First-principles data

compound  system  theory  remark  result
the gas-phase reaction MoOCl3 → MoOCl2 + Cl  -  CCSD(T)//PBE0-D3(BJ)  -  bond dissociation energy at 298 K (as an enthalpy) 312.8 kJ mol⁻¹
gas-phase reaction Nb(tBu)F4 → NbF4 + tBu  -  r²SCAN-D4//PBE0-D3(BJ)  not checked against measurements  bond dissociation energy at 298 K (as an enthalpy) 190.7 kJ mol⁻¹
gas-phase reaction W(PF3)5 → W(PF3)4 + PF3  -  ωB97M(2)//PBE0-D3(BJ)  this method missed its lab check  bond dissociation energy at 298 K (as an enthalpy) 196.7 kJ mol⁻¹
gas-phase reaction La(iBu)Cl2 → LaCl2 + iBu  -  ωB97M(2)//PBE0-D3(BJ)  not checked against measurements  bond dissociation energy at 298 K (as an enthalpy) 279.7 kJ mol⁻¹
the gas-phase reaction Cr(C2Me2)(CO)5 → Cr(CO)5 + butyne  C2Me2: 2-butyne, butyne: 2-butyne  PBE0-D3(BJ)  this method missed its lab check  bond dissociation energy at 298 K (as an enthalpy) 103.3 kJ mol⁻¹; reaction entropy at 298 K and 1 bar 167 J/(mol K)
the gas-phase reaction SiCl3(O2CH) → SiCl3 + O2CH  -  ωB97M(2)//PBE0-D3(BJ)  not checked against measurements  bond dissociation energy at 298 K (as an enthalpy) 493.4 kJ mol⁻¹
gas-phase reaction Zr(nBu)Cl3 → ZrCl3 + nBu  -  ωB97M(2)//PBE0-D3(BJ)  not checked against measurements  bond dissociation energy at 298 K (as an enthalpy) 284.1 kJ mol⁻¹
gas-phase reaction ZnH(iPr) → ZnH + iPr  -  ωB97M(2)//PBE0-D3(BJ)  the same calculation in ωB97M-V missed its lab check  bond dissociation energy at 298 K (as an enthalpy) 269.0 kJ mol⁻¹
gas-phase reaction HfI4 → HfI3 + I  -  CCSD(T)//PBE0-D3(BJ)  not checked against measurements  bond dissociation energy at 298 K (as an enthalpy) 358.5 kJ mol⁻¹
gas-phase reaction SbH2(NMe2) → SbH2 + NMe2  -  PBE0-D3(BJ)  not checked against measurements  bond dissociation energy at 298 K (as an enthalpy) 193.1 kJ mol⁻¹; reaction entropy at 298 K and 1 bar 169 J/(mol K)
gas-phase reaction YCp2F → YCp2 + F  -  ωB97M-V//PBE0-D3(BJ)  not checked against measurements  bond dissociation energy at 298 K (as an enthalpy) 668.1 kJ mol⁻¹; ΔG$_r$ at 298 K and 1 bar 631 kJ mol⁻¹; ΔG$_r$ at 500 K and 1 bar 604 kJ mol⁻¹; ΔG$_r$ at 700 K and 1 bar 578 kJ mol⁻¹
gas-phase reaction Pd(dmp)2 → Pd(dmp) + dmp  dmp: 3-dimethylaminopropyl  ωB97M(2)//PBE0-D3(BJ)  not checked against measurements  bond dissociation energy at 298 K (as an enthalpy) 364.4 kJ mol⁻¹
gas-phase reaction TiCl3Br → TiCl2Br + Cl  -  r²SCAN-D4//PBE0-D3(BJ)  -  bond dissociation energy at 298 K (as an enthalpy) 404.3 kJ mol⁻¹
gas-phase reaction TiCp2F2 → TiCp2F + F  -  PBE0-D3(BJ)  -  bond dissociation energy at 298 K (as an enthalpy) 440.2 kJ mol⁻¹; reaction entropy at 298 K and 1 bar 154 J/(mol K)
gas-phase reaction Pb(NMe2)3 → Pb(NMe2)2 + NMe2  -  PBE0-D3(BJ)  not checked against measurements  bond dissociation energy at 298 K (as an enthalpy) 63.9 kJ mol⁻¹; reaction entropy at 298 K and 1 bar 180 J/(mol K)
gas-phase reaction BMe2(tBu) → BMe2 + tBu  -  CCSD(T)//PBE0-D3(BJ)  not checked against measurements  bond dissociation energy at 298 K (as an enthalpy) 393.5 kJ mol⁻¹
gas-phase reaction CH2I2 → CH2I + I  -  PBE0-D3(BJ)  -  bond dissociation energy at 298 K (as an enthalpy) 206.2 kJ mol⁻¹; reaction entropy at 298 K and 1 bar 137 J/(mol K)
gas-phase reaction LaPh3 → LaPh2 + Ph  -  r²SCAN-D4//PBE0-D3(BJ)  not checked against measurements  bond dissociation energy at 298 K (as an enthalpy) 298.7 kJ mol⁻¹
gas-phase reaction NbCl4(OtBu) → NbCl4 + OtBu  -  r²SCAN-D4//PBE0-D3(BJ)  not checked against measurements  bond dissociation energy at 298 K (as an enthalpy) 333.1 kJ mol⁻¹
gas-phase reaction Cr(iPr-fmd)3 → Cr(iPr-fmd)2 + iPr-fmd  iPr-fmd: N,N'-diisopropylformamidinato  PBE0-D3(BJ)  not checked against measurements  bond dissociation energy at 298 K (as an enthalpy) 260.7 kJ mol⁻¹; reaction entropy at 298 K and 1 bar 246 J/(mol K)
the gas-phase reaction AlMe2(NCO) → AlMe2 + NCO  -  r²SCAN-D4//PBE0-D3(BJ)  not checked against measurements  bond dissociation energy at 298 K (as an enthalpy) 511.6 kJ mol⁻¹
gas-phase reaction SnH3(NMe2) → SnH3 + NMe2  -  r²SCAN-D4//PBE0-D3(BJ)  not checked against measurements  bond dissociation energy at 298 K (as an enthalpy) 222.8 kJ mol⁻¹
the gas-phase reaction GaH3(thf) → GaH3 + THF  thf: tetrahydrofuran  PBE0-D3(BJ)  this method missed its lab check  bond dissociation energy at 298 K (as an enthalpy) 66.1 kJ mol⁻¹; reaction entropy at 298 K and 1 bar 130 J/(mol K)
the gas-phase reaction Zr(nPr)Cl3 → ZrCl3 + nPr  -  ωB97M(2)//PBE0-D3(BJ)  not checked against measurements  bond dissociation energy at 298 K (as an enthalpy) 281.4 kJ mol⁻¹
gas-phase reaction Zr(NH2)(OMe)3 → Zr(OMe)3 + NH2  -  PBE0-D3(BJ)  not checked against measurements  bond dissociation energy at 298 K (as an enthalpy) 393.6 kJ mol⁻¹; reaction entropy at 298 K and 1 bar 159 J/(mol K)
the gas-phase reaction Y(SiH3)3 → Y(SiH3)2 + SiH3  -  ωB97M(2)//PBE0-D3(BJ)  not checked against measurements  bond dissociation energy at 298 K (as an enthalpy) 232.4 kJ mol⁻¹
the gas-phase reaction Cu(hfac)2(AsH3) → Cu(hfac)2 + AsH3  hfac: hexafluoroacetylacetonato  ωB97M(2)//PBE0-D3(BJ)  this method missed its lab check  bond dissociation energy at 298 K (as an enthalpy) 22.7 kJ mol⁻¹
gas-phase reaction GeCl3(OMe) → GeCl2(OMe) + Cl  -  CCSD(T)//PBE0-D3(BJ)  -  bond dissociation energy at 298 K (as an enthalpy) 382.5 kJ mol⁻¹
gas-phase reaction WOF4(SMe2) → WOF4 + Me2S  -  CCSD(T)//PBE0-D3(BJ)  -  bond dissociation energy at 298 K (as an enthalpy) 80.7 kJ mol⁻¹
gas-phase reaction LaCp2(OtBu) → LaCp2 + OtBu  -  ωB97M-V//PBE0-D3(BJ)  not checked against measurements  bond dissociation energy at 298 K (as an enthalpy) 487.2 kJ mol⁻¹; ΔG$_r$ at 298 K and 1 bar 444 kJ mol⁻¹; ΔG$_r$ at 500 K and 1 bar 411 kJ mol⁻¹; ΔG$_r$ at 700 K and 1 bar 378 kJ mol⁻¹
gas-phase reaction MoF5(SH) → MoF5 + SH  -  ωB97M-V//PBE0-D3(BJ)  not checked against measurements  bond dissociation energy at 298 K (as an enthalpy) 105.7 kJ mol⁻¹; ΔG$_r$ at 298 K and 1 bar 55 kJ mol⁻¹; ΔG$_r$ at 500 K and 1 bar 21 kJ mol⁻¹; ΔG$_r$ at 700 K and 1 bar -12 kJ mol⁻¹
gas-phase reaction BH2(vinyl) → BH2 + vinyl  -  r²SCAN-D4//PBE0-D3(BJ)  not checked against measurements  bond dissociation energy at 298 K (as an enthalpy) 461.4 kJ mol⁻¹